Calculated properties

We ran r2SCAN on HSE06 geometries on Sb_Zr in monoclinic zirconium(IV) oxide in P21/c (charge 0, spin 1/2, about C1 symmetry, nucleus: Zr with 7 O at 2.05 to 2.28 Å, 3.89 Å from the atom with the most spin) (remark: this charge is never the stable one) and found that its quadrupole coupling eQVzz/h of ⁹¹Zr is -21.5 MHz and its net spin on the atom (in its Voronoi cell) is 0.012 electrons.